Calculations on FeMn₂As (F4̄3m, cubic) (+2% (110) biaxial strain) with BEEF-vdW (remark: doubtful) yield a calculated E_g of 0.00 eV.
With r2SCAN meta-GGA, we obtain for Mg3Ag2P2S (P4/mmm) (at 12 GPa) a calculated E_g of 0.00 eV.